Task: estimate the rev-vdW-DF2 result for CN6O in Pnma, No. 62.
Answer: median energy of the optical transitions 6.123 eV

Q: What does mBJ give for SrCaAs4O8 in Cm?
A: The median energy of the optical transitions is 9.161 eV.

Q: What does rev-vdW-DF2 give for F2O3Te2 in P-1, No. 2 (uniaxial strain ∥ [100]: +3.6%, transverse dimensions constant)?
A: The median energy of the optical transitions is 6.335 eV, the energy relative to the unstrained cell is 1.687 meV/atom and the uniaxial stress, positive in tension is 1.507 GPa.

Task: estimate the PBEsol result for Cd2InNaS4 in Amm2, No. 38.
Answer: median energy of the optical transitions 5.053 eV and energy relative to the I-42m order 76.41 meV/atom